Calculated properties

compound  case  theory  remark  Ga 2p3/2 XPS binding energy referred to the vacuum level of the surface before adsorption and calibrated to a single measured peak [eV]
bare amorphous InGaZnO4  surface Ga atom (bonded to 3 O, and to O of the adsorbate; 2.0 Å below the adsorbate-free surface's top heavy atom) beside reacted MoO2Cl2 (split into ClMoO2 (on Ga and O) and Cl (on Zn)), coverage 0.86 per nm²  HSE06 ΔSCF on r²SCAN+rVV10 geometries  its lab check passed, but had no case like this; one small patch, and a learned potential made the glass; its calibration, in a metal, may not carry over; other products may be lower  1123.81